Calculated properties

## baddeleyite-type HfO₂, magnesium–tin defect pair (Mg_Hf–Sn_Hf), charge -1, spin 1/2, about C1 symmetry, nucleus: Hf with 7 O at 2.03 to 2.21 Å, 2.17 Å from the atom with the most spin
DFT-HSE06 results
remark: this charge is never the stable one; the isotropic part lacks core polarization
Hf-177 isotropic HFCC: -19.6 MHz
dipolar ¹⁷⁷Hf hyperfine coupling constant T (A∥ = a_iso + 2T): -0.86 MHz

## bixbyite In₂O₃, technetium atom occupying an indium lattice site (Tc_In), charge +3, spin 1/2, on the In site with 6 O at a mean 2.19 Å, about C2 symmetry, nucleus: Tc with 6 O at 1.78 to 2.18 Å, part of the defect and with the most spin
DD-PBE0 on HSE06 geometries results
spin density integrated over the atom's Voronoi cell: 0.775 electrons

## amorphous oxide of In and Ga in the atomic ratio 1:1, O atom (of a hydroxyl; neighbours Ga at 1.88 Å (which has 4 O), In at 2.12 Å (6 O); H at 0.994 Å; 0.99 Å from the defect) at interstitial H (charge +1; as a hydroxyl; nearest metals Ga at 2.5 Å, In at 2.7 Å, In at 2.7 Å, Ga at 2.8 Å and In at 3.1 Å), broadening of 1 eV, energy axis shifted so the ZnO peak matches experiment
r2SCAN with half a core hole results
remark: such values missed their lab check; a learned potential made the glass
O K-edge onset energy (σ = 0.25 Mb): 533.14 eV
center of mass of the O K-edge XAS spectrum between 528 and 548 eV: 540.64 eV
energy position of peak 1 of 3 in the O K-edge X-ray absorption near-edge structure: 535.9 eV
energy of the 2nd of 3 maxima in the oxygen K-edge X-ray absorption spectrum: 541.5 eV
E_peak (O K-edge absorption, peak 3 of 3): 545.7 eV

## Mg-doped Ir Σ5 (310)[001] symmetric tilt grain boundary (fcc), solute on the Ir site 2.3 Å away from the interface plane, boundary area of 0.94 nm² per solute atom
DFT-r2SCAN results
remark: this method missed its lab check
segregation energy relative to a substitutional site in bulk Ir (negative = favorable segregation): 0.00 eV

## gaseous Ta(CH3O)2Cl3
ωB97X-D3(BJ) results
total dipole moment: 1.10 D

## reaction Al(CH3)2(Cp)* → Al(CH3)(Cp)* + CH3* on Al-terminated NiAl(100)
RPBE//rev-vdW-DF2 results
remark: an adsorbate's ring lies on the surface, and has nearly left its metal
energy barrier for the surface reaction from the adsorbed initial state: 0.50 eV

## β-Si3N4(0001) with 6.0 NH2 and 6.0 NH per nm², band of the Si-N stretch of NH2 bonded to Si (3 modes per cell) at the reacting site before the step N-H* + Hf(OMe)4 → N-Hf(OMe)3* + MeOH, 1.5 nm² cell
rev-vdW-DF2 results
remark: such values missed their lab check in r2SCAN+rVV10
intensity-weighted harmonic frequency ΣI_iω_i/ΣI_i: 811 1/cm

## Si(001)-(2×1):H surface with SB steps of the nonrebonded type, bare only at the reaction site, reaction BH2* + H* → BH* + H2(g) (elimination from an adsorbed fragment; the group's H leaves with the other site's H) at two neighbouring atoms of a step's edge (Si-BH2 and Si-H), 4.73 nm² slab cell
transition-state theory on HSE06-D3(BJ)//r2SCAN+rVV10 results
remark: not checked against measurements; a spin crossing wasn't calculated
log10 of k in 1/s for the activated step at a temperature of 400 °C: -5.8
log10 of k in 1/s for the activated step at a temperature of 600 °C: -1.5
log10 of k in 1/s for the activated step at a temperature of 800 °C: 1.3
log10 of k in 1/s for the activated step at a temperature of 1000 °C: 3.2

## H_i near the a-HfO₂/a-Al₂O₃ interface, host a-HfO₂, depth from interface 1: 5.8 Å, bonded neighbors: 1 O at q = +1, 3 Hf at q = -1, Fermi level: VBM of a-HfO₂, reservoir: H₂ molecules
DFT-r2SCAN results
remark: one site in one model; the H stays a proton, with its electrons on the stack's own atoms; not checked against measurements
defect formation energy in charge state 0: 1.43 eV

## SiC (P6₃mc), N substituting for Si at the C-core basal-plane 90° Shockley partial, 4H polytype, Burgers vector 1/3⟨1-100⟩, line along ⟨11-20⟩, glide plane (0001), core structure: glide set, with the single-period reconstruction, one defect per 12.3 Å of line
DFT-r2SCAN results
remark: not checked against measurements
ε(+1/0) − E_VBM,bulk at the core: 1.21 eV
ε(0/-1) − E_VBM,bulk at the core: 1.76 eV
charge transition level ε(+1/0) in the bulk, relative to the VBM: 1.33 eV
charge transition level ε(0/-1) in the bulk, relative to the VBM: 1.83 eV

## reaction Cu(cyclo[CH2CH2CHCHCH2CHCHCH])(hfac)* → Cu(hfac)* + cyclo[CH2CH2CHCHCH2CHCHCH]* on Al/Cu-terminated θ-CuAl2(101), hfac: hexafluoroacetylacetonate
r2SCAN+rVV10//rev-vdW-DF2 results
remark: the same calculation in rev-vdW-DF2 missed its lab check; a bond is so stretched that an adsorbate may be little more than its pieces
energy barrier for the surface reaction from the adsorbed initial state: 0.39 eV

## the aqueous cleavage of the Si-N bond of Si(OH)3-NHSiH3 (a cluster model of silicon nitride) by OH⁻, 4 further explicit waters, etchant at 1 mol/L, an alternative to the lowest path found, associative path
r2SCAN-D4/SMD//B3LYP-D4 results
remark: this method missed its lab check; ωB97M-V's Si-N barriers are far below those from measured etch rates
Gibbs free energy of activation ΔG‡ at 25 °C for the greatest climb from the reactants or any previously reached minimum: 61.5 kJ/mol

## monoclinic (P21/c) HfO2 with Ca on 6.25% of the cation sites and W on 6.25% of the cation sites, stress-free, one quasi-random Hf28Ca2W2O64 cell
DFT (LDA) results
remark: not checked against measurements
E − E_Pca2_1: -38.3 meV per formula unit

## amorphous In-Ga-Zn-O (In:Ga:Zn = 2:1:2), In atom (bonded to 4 O; 3.83 Å from the defect) at an O vacancy holding one H (charge -1; as H on metal; the missing O was bonded to 1 In, 1 Ga and 1 Zn; nearest metals Ga at 1.8 Å, Zn at 1.9 Å, Zn at 2.5 Å, In at 2.7 Å and Ga at 3.6 Å)
DFT-r2SCAN results
remark: such values missed their lab check, which had only other elements; a learned potential made the glass; it may ionize in a larger cell; metals trap two of the electrons, and in HSE06 such forms are almost never as stable as charge +1
C_Q(¹¹⁵In): 216 MHz
quadrupolar asymmetry parameter η_Q: 0.35

## the reaction (CH3)2NNH2* → CH3N(CH2)NH2* + H* on Ru(0001) precovered with 9.8 CO per nm², 1.02 nm² cell
harmonic transition-state theory on r2SCAN+rVV10//rev-vdW-DF2 results
remark: the same calculation in rev-vdW-DF2 missed its lab check on clean surfaces' barriers; the layer rearranges into a higher form than its reference, and a lower one may exist; any barrier to entering the layer is left out; may be too fast, as any rise to the separated fragments isn't counted
log10 of the reactive uptake coefficient at 300 °C, excluding site blocking by the layer: 0.0

## amorphous Ga-Zn oxide (Ga:Zn = 1:5), Zn atom (with a share of the trapped electrons; neighbours O at 1.89 and 2.11 Å; nearest metal Zn at 2.40 Å; 4.18 Å from the defect) at interstitial H (charge -1; as a hydroxyl; nearest metals Zn at 2.3 Å, Zn at 2.3 Å, Ga at 2.4 Å, Zn at 2.4 Å and Zn at 2.6 Å)
DFT-r2SCAN results
remark: not checked against measurements; a learned potential made the glass; it may ionize in a larger cell; metals trap two of the electrons, and in HSE06 such forms are almost never as stable as charge +1; without the cell's charged background, about 0.2 eV higher per unit of positive charge; with the core hole its sign may differ
Zn 1s XPS binding energy shift (initial-state approximation) referenced to the mean of all Zn sites in the defect-free film: 0.55 eV
Zn 1s BE shift (initial state only, same atom, defective minus pristine): 0.14 eV